Calculations on tetragonal inverse spinel magnesium orthostannate with r2SCAN yield a magnetic moment of 0.00 Bohr magnetons per atom. Calculations on MgGa2O(BO3)2 in C2 with HSE06 yield a calculated VBM–CBM gap of 5.67 eV.